Calculated properties

At the transition-state theory on optB88-vdW//r²SCAN+rVV10 level, the reaction OH* + aniline → NHPh* + H2O on amorphous HfO₂ film surface with an areal OH density of 6.7/nm² (1.19 nm² supercell, gas pressure 10 Pa) (remark: not checked against measurements; one patch of a glass that a learned potential made) shows a Arrhenius activation energy of desorption of the gaseous product (250 °C) of 0.58 eV and a log10 of the rate constant of desorption of the gaseous product in s⁻¹ (250 °C) of 10.7.

According to transition-state theory on optB88-vdW//r²SCAN+rVV10, the reaction O-H* + Hf(MeCp)2Me2 → O-Hf(MeCp)2Me* + CH4 (Hf(MeCp)2Me2 = dimethylbis(methylcyclopentadienyl)hafnium) on amorphous SiO2 with 4.1 OH per nm² (1.45 nm² cell, gas at 10 Pa) (remark: not checked against measurements; one patch of a glass that a learned potential made; the slab has a lower form) has a Arrhenius activation energy of desorption of the gaseous product (250 °C) of 0.12 eV and a log10 of the rate constant of desorption of the gaseous product in s⁻¹ (250 °C) of 11.9.

According to transition-state theory on r²SCAN+rVV10, the reaction O-H* + AlMe2(OiPr) → O-AlMe2* + iPrOH (AlMe2(OiPr) = isopropoxodimethylaluminium) at a full inhibitor layer of (dimethylamino)trimethylsilane (bound by SiMe3(NMe2) + H* → SiC3H9* + C2H7N; 2.7 per nm²) on amorphous Al2O3 with 7.2 OH per nm² (1.11 nm² cell, gas at 10 Pa) (remark: not checked against measurements; one patch of a glass that a learned potential made; the slab has a lower form; with estimated vibrations) has a Arrhenius activation energy of desorption of the gaseous product (250 °C) of 0.91 eV, a log10 of the prefactor of desorption of the gaseous product in s⁻¹ (250 °C) of 18.1 and a log10 of the rate constant of desorption of the gaseous product in s⁻¹ (250 °C) of 9.3.

According to transition-state theory on optB88-vdW//r²SCAN+rVV10, the reaction Mo(cht)(CO)2* + H2 → Mo(cht)(CO)2(H2) (which leaves the surface) on amorphous Si₃N₄ surface with NH₂ and NH densities of 4.3 and 4.3 nm⁻², respectively, bearing Mo(cht)(CO)₂* formed from Mo(cht)(CO)₃ by CO elimination (1.16 nm² supercell, gas pressure 10 Pa) (remark: not checked against measurements; its edge-sharing tetrahedra may be unusually reactive; one patch of a glass that a learned potential made; the slab has a lower form) has a Arrhenius activation energy of desorption of the gaseous product (250 °C) of 0.64 eV and a log10 of the rate constant of desorption of the gaseous product in s⁻¹ (250 °C) of 11.4.

According to transition-state theory on r²SCAN+rVV10, the reaction Mo(CO)6 → Mo(CO)5* + CO on O-terminated TiN(111) with 1 ML O on the sites of the next N layer and H on 1/3 of the O atoms (0.93 nm² supercell, gas pressure 10 Pa) (remark: not checked against measurements) has a Arrhenius activation energy of desorption of the gaseous product (250 °C) of 0.24 eV, a log10 of the prefactor of desorption of the gaseous product in s⁻¹ (250 °C) of 14.6 and a log10 of the rate constant of desorption of the gaseous product in s⁻¹ (250 °C) of 12.2.

At the transition-state theory on optB88-vdW//r²SCAN+rVV10 level, the reaction O-H* + HfCp(OMe)3 → O-Hf(C5H5)(OMe)2* + MeOH (HfCp(OMe)3 = (cyclopentadienyl)trimethoxohafnium) on wurtzite CoO(0001) with 5.7 bridging OH per nm² (a model of cobalt's native oxide) (1.40 nm² cell, gas at 10 Pa) (remark: not checked against measurements; this method nearly closes the oxide's gap) shows a Arrhenius activation energy of desorption of the gaseous product (250 °C) of 0.68 eV and a log10 of the rate constant of desorption of the gaseous product in s⁻¹ (250 °C) of 10.5.

At the transition-state theory on optB88-vdW//r²SCAN+rVV10 level, the reaction CH3S* + H2 → MeSH + H* at a full inhibitor layer of methanethiol (bound by MeSH → CH3S* + ½ H2; 6.1 per nm²) on bare Cu(111) (1.48 nm² cell, gas at 10 Pa) (remark: r2SCAN+rVV10 missed its lab check on layers' densities and losses) shows a Arrhenius activation energy of desorption of the gaseous product (250 °C) of 0.52 eV and a log10 of the rate constant of desorption of the gaseous product in s⁻¹ (250 °C) of 11.3.

According to transition-state theory on ωB97M-V//r²SCAN+rVV10, the reaction O-H* + MoO2(acac)2 → O-MoO2(acac)* + Hacac (MoO2(acac)2 = bis(acetylacetonato)dioxomolybdenum) on amorphous TiO2 with 4.1 OH per nm² (1.46 nm² cell, gas at 10 Pa) (remark: not checked against measurements; a lower, reacted state exists; one patch of a glass that a learned potential made; with estimated vibrations) has a Arrhenius activation energy of desorption of the gaseous product (250 °C) of 0.90 eV and a log10 of the rate constant of desorption of the gaseous product in s⁻¹ (250 °C) of 9.3.

According to transition-state theory on ωB97M-V//r²SCAN+rVV10, the reaction O-H* + Ru(EtCp)2 → O-Ru(EtCp)* + EtCpH (Ru(EtCp)2 = bis(ethylcyclopentadienyl)ruthenium) at a full inhibitor layer of trimethoxy(propyl)silane (bound by Si(nPr)(OMe)3 + H* → SiC5H13O2* + CH4O; 1.6 per nm²), less one molecule per cell, on amorphous Ta₂O₅ film surface with an areal OH density of 4.7/nm² (1.27 nm² supercell, gas pressure 10 Pa) (remark: not checked against measurements; one patch of a glass that a learned potential made; the slab has a lower form; with estimated vibrations) has a Arrhenius activation energy of desorption of the gaseous product (250 °C) of 1.83 eV and a log10 of the rate constant of desorption of the gaseous product in s⁻¹ (250 °C) of 2.1.